DFT results

At the r²SCAN+U, harmonic level, Cd₃MnO₄ in Pmn2₁, #31 shows a normalized first moment of the O-projected phonon density of states (r2SCAN+U) of 386 cm-1.